DFT results

We ran r2SCAN+rVV10 on AuScS2 (R-3m, no. 166) and found that its G is 17 GPa and its modulus of elasticity is 48 GPa.